[HSE06] monoclinic HfO2, S_O–Ca_Hf center, charge +1, spin 1/2, on the O site with 3 Hf at a mean 2.08 Å, about C1 symmetry, nucleus: Hf with 6 O at 2.02 to 2.20 Å and 1 S at 2.50 Å, 2.5 Å from the atom with the most spin (remark: this charge is never the stable one; the isotropic part lacks core polarization): isotropic component of the ¹⁷⁷Hf hyperfine tensor = -10.4 MHz, ¹⁷⁷Hf dipolar HFC A_dip (A∥ = A_iso + 2A_dip) = 0.72 MHz